First-principles data

Cd2HfZrO6 (R3)
functional: hybrid DFT (HSE06)
remark: doubtful: it includes the strain energy of another functional's geometry
ΔH_mix relative to CdZrO3 (R32) and CdHfO3 (R32): -0.115 meV atom⁻¹